Computed values

- Rh2LiSi2 (P4/mbm): LDA electronic density of states near the Fermi level (within about 0.2 eV) 0.229 states/eV per atom
- WRh (Pmma, #51), +2.4% biaxial strain in the (010) plane: HISS electronic density of states near the Fermi level (within about 0.2 eV) 0.597 states/eV per atom, mean Fermi velocity ⟨v_F⟩ 6.043 10⁵ m/s, strain energy per atom 35.74 meV per atom, average in-plane normal stress (+ tensile, − compressive) 15.71 GPa
- LaAu3B (Pm-3m): BLYP electronic density of states near the Fermi level (within about 0.2 eV) 0.460 states/eV per atom
- InGa₄As₂Sb₃ (R3m, #160), -0.75% uniaxial strain along [0001]: PBEsol electronic density of states near the Fermi level (within about 0.2 eV) 0.034 states/eV per atom, strain energy per atom 0.479 meV per atom, uniaxial stress σ (positive in tension) -0.744 GPa